Calculations on Pu3TlCs2O12 in C2/m, no. 12 with r2SCAN shifted to the HSE06 gap yield a refractive index at 589 nm (at 25° from c) of 2.31, a refractive index at 589 nm (along b) of 2.38 and a refractive index at 589 nm (at 58° from a) of 2.49.
With r2SCAN shifted to the HSE06 gap, we obtain for VTiNiS4 in Cm, no. 8 a refractive index at 589 nm (at 19° from b) of 3.56, a refractive index at 589 nm (at 21° from c) of 3.72 and a refractive index at 589 nm (nearly perpendicular to the bc plane) of 3.88.
Calculations on NiLaF5 in C2/c, no. 15 with r2SCAN+U shifted to the HSE06 gap yield a refractive index at 589 nm (along b) of 1.50, a refractive index at 589 nm (along c) of 1.51 and a refractive index at 589 nm (perpendicular to the bc plane) of 1.53.
With r2SCAN+rVV10 shifted to the HSE06 gap, we obtain for GeAs2-type silicon diphosphide a refractive index at 589 nm (along a) of 3.33, a refractive index at 589 nm (along b) of 3.23 and a refractive index at 589 nm (along c) of 3.45.
With r2SCAN shifted to the HSE06 gap, we obtain for SrPF6Cl in R3m, no. 160 a refractive index at 589 nm (across c) of 1.49 and a refractive index at 589 nm (along c) of 1.46.
With r2SCAN+rVV10 shifted to the HSE06 gap, we obtain for C16H22N2 in P-1, no. 2 a refractive index at 589 nm (at 43° from b) of 1.60, a refractive index at 589 nm (at 7° from c) of 1.82 and a refractive index at 589 nm (at 32° from a) of 1.95.
With r2SCAN shifted to the HSE06 gap, we obtain for SnInRbF6 in P312, no. 149 a refractive index at 589 nm (across c) of 1.59 and a refractive index at 589 nm (along c) of 1.54.
With r2SCAN shifted to the HSE06 gap, we obtain for TcNa2F7 in C2/c, no. 15 a refractive index at 589 nm (at 9° from c) of 1.57, a refractive index at 589 nm (along b) of 1.60 and a refractive index at 589 nm (nearly perpendicular to the bc plane) of 1.61.
Calculations on Na2Ge2S5 in Cmcm, no. 63 with r2SCAN shifted to the HSE06 gap yield a refractive index at 589 nm (along a) of 2.25, a refractive index at 589 nm (along b) of 2.20 and a refractive index at 589 nm (along c) of 2.19.
With r2SCAN+rVV10 shifted to the HSE06 gap, we obtain for TlSb3F18 in P-3 a refractive index at 589 nm (across c) of 1.50 and a refractive index at 589 nm (along c) of 1.51.
Calculations on Na2VF5 in C2/c with r2SCAN+U shifted to the HSE06 gap yield a refractive index at 589 nm (along c) of 1.39, a refractive index at 589 nm (along b) of 1.44 and a refractive index at 589 nm (perpendicular to the bc plane) of 1.44.
Calculations on CaEuCN2Br2 in Cm, no. 8 with r2SCAN shifted to the HSE06 gap yield a refractive index at 589 nm (at 22° from c) of 1.81, a refractive index at 589 nm (along b) of 1.83 and a refractive index at 589 nm (at 15° from a) of 2.05.
With r2SCAN shifted to the HSE06 gap, we obtain for BaGeIrO6 in P312, no. 149 a refractive index at 589 nm (across c) of 2.67 and a refractive index at 589 nm (along c) of 2.26.
Calculations on NiMgGe2O6 in C2/c, no. 15 with r2SCAN+U shifted to the HSE06 gap yield a refractive index at 589 nm (at 8° from c) of 1.78, a refractive index at 589 nm (along b) of 1.81 and a refractive index at 589 nm (nearly perpendicular to the bc plane) of 1.82.
Calculations on C12H20N2O2S in P21, no. 4 with r2SCAN+rVV10 shifted to the HSE06 gap yield a refractive index at 589 nm (at 3° from c) of 1.57, a refractive index at 589 nm (along b) of 1.69 and a refractive index at 589 nm (nearly perpendicular to the bc plane) of 1.74.
With r2SCAN+rVV10 shifted to the HSE06 gap, we obtain for ZrNCl in R-3m a refractive index at 589 nm (across c) of 2.44 and a refractive index at 589 nm (along c) of 2.30.